Simulation summary

According to DFT-r2SCAN, LiSbSr (P63/mmc, no. 194) has a hole effective mass m_h* harmonically averaged over directions of 0.245 m0, a Hill-averaged shear modulus G_H of 29.73 GPa, an E_VRH of 69.81 GPa, an elastic constant C11 of 84.26 GPa and an elastic constant C12 of 14.50 GPa.
At the DFT-HSE06 level, Hf4PdPt3 (Pm, no. 6) shows a calculated E_g of 0.00 eV.
At the DFT-r2SCAN level, Ba2CoHgO4 (P2/m) shows an atomic volume of 23.4 A^3/atom.
At the DFT-HSE06 level, CsH4PtRb (I-4m2, no. 119) (uniaxial strain ∥ [100]: +2%, transverse dimensions constant) shows a calculated direct gap E_g,dir of 3.665 eV, a strain energy E_s of 0.509 meV per atom and an applied uniaxial stress (σ > 0 for tension) of 0.349 GPa.
At the PBEsol+DMFT level, Fe6Ge4Si2Ti (P6/mmm, no. 191) (uniaxial strain ∥ [1-100]: +3%, transverse dimensions constant) shows a largest screened d-shell local moment in the paramagnetic phase of 0.961 μ_B, a max. instantaneous d moment of 1.904 μ_B and a mass enhancement m*/m of 2.225.
According to DFT-r2SCAN, F6LuW (Fm-3m, no. 225) has an E_f of -2.99 eV per atom.
According to DFT-HSE06, InLuOSe2 (P4/nmm, no. 129) has a calculated E_g of 1.45 eV.
According to DFT-PBEsol, Au3C6LiNa2 (R32, no. 155) (remark: doubtful: two programs disagree under PBEsol) has a R at 589 nm of 21.42 % and an imaginary part of the refractive index at 589 nm of 0.059.